At the r2SCAN+rVV10 level, perovskite Ti3AlC shows a volume of 14.4 A^3/atom.
At the r2SCAN meta-GGA level, YMoN2 (P6_3/mmc) shows a net magnetization of 0.00 μB per atom.
At the r2SCAN meta-GGA level, the (12-38) Fe6AlGe surface (R-3m) shows a work function of 4.31 eV.
At the r2SCAN (on a learned potential's structures, which DFT didn't relax again where its forces were small, with any size correction from that potential's own relaxations) level, Ca2LaTaO6 (Pc) (ion: Cu, by: interstitial, directions: 1) shows a migration energy Em of Cu_i along the easiest route of 0.817 eV.
According to r2SCAN+rVV10, the (001) LiSnTe2 surface (C2/c) has an E_surf of 0.36 J/m².
At the r2SCAN meta-GGA level, TmBi (Fm-3m) shows a volume of 30.2 A^3/atom.
At the the study of a defect (r2SCAN, against HSE06's band edges, with one trapped carrier's self-interaction removed) level, a Sc_Si center in 2H-SiC (P6_3mc) shows a ΔHf of the defect at EF = E_VBM + Eg/2 in its most favorable growth limit of 2.43 eV.
At the G₀W₀@r2SCAN, with the vacuum from r2SCAN level, the (100) surface of Sr2GaO3Br (P4/nmm) (atoms: as cut) shows an E_vac − E_VBM at the G0W0 level of 5.99 eV and an electron affinity from one-shot GW of 1.44 eV.